Computed values

rev-vdW-DF2 predicts that atomic O adsorbed on Mo(110) precovered with 1.8 CH2CHCHCH2 per nm² (1.12 nm² cell) (remark: the layer has a lower arrangement that the search missed) has a shortest bond from adsorbate O to surface Mo of 2.03 Å.